First-principles data

| formula | space group | system | method | result |
|---|---|---|---|---|
| CaSrCsO6Br | R3 | - | SevenNet-l3i5 (machine-learned potential) | single-crystal elastic constant C44 24.35 GPa; polycrystalline Poisson's ratio ν (Hill average) 0.319; aggregate compressional wave velocity VP 4.570 km s⁻¹; vt (polycrystal) 2.358 km s⁻¹; ΘD (elastic) 306.1 K |
| AuNaCaGeS4 | C2 | (010) in-plane biaxial strain of -1.5% | DFT-HSE06 | distance from Ca to its farthest first-shell neighbor 3.608 Å; relative change in the (010) interplanar spacing 1.025 % |